monoclinic hafnium(IV) oxide, interstitial H atom neighboring an O vacancy, net charge +1, at the O lattice position having 3 Hf atoms 2.04 to 2.14 Å away by r2SCAN (remark: such values missed their lab check, which had only other elements; the H fills the vacancy; the frozen core may make Hf's shifts 10 to 20% too large) → initial-state Hf 4f binding-energy shift from the perfect crystal (one atom 2.1 Å from the defect's centre, the lower in value of 2 sorts there) 0.35 eV, initial-state Hf 4f binding-energy shift from the perfect crystal (one atom 2.1 Å from the defect's centre, the higher in value of 2 sorts there) 0.47 eV, initial-state Hf 4f binding-energy shift from the perfect crystal (one atom 2.2 Å from the defect's centre) 0.30 eV, initial-state Hf 4f binding-energy shift from the perfect crystal (one atom 3.6 Å from the defect's centre) 0.20 eV
reaction Ru(C6H6)(tmm)* + O* → Ru(cyclo[CCHCHCHCHCH])(tmm)* + OH* on Ru(0001), tmm: trimethylenemethane by RPBE//rev-vdW-DF2 → activation barrier from the separately adsorbed reactants 1.56 eV